First-principles data

At the r²SCAN level, the (Si_La–N_O) defect complex in hexagonal lanthanum sesquioxide (P-3m1, #164) (charge state 0, at the O site coordinated by 4 La at 2.37–2.45 Å) (remark: such values missed their lab check, which had only other elements) shows an initial-state La 3d BE shift vs. pristine bulk (one atom, 2.8 Å from defect center) of -0.06 eV, an initial-state La 3d core-level shift (CLS) in binding energy vs. pristine bulk, mean over 2 atoms 3.1 Å from the defect centre of 0.01 eV, an initial-state La 3d core-level shift (CLS) in binding energy vs. pristine bulk, mean over 2 atoms 3.8 Å from the defect centre of 0.04 eV, an initial-state La 3d BE shift vs. pristine bulk (one atom, 4.0 Å from defect center) of 0.11 eV and an initial-state La 3d core-level shift (CLS) in binding energy vs. pristine bulk, mean over 2 atoms 5.7 Å from the defect centre of -0.36 eV.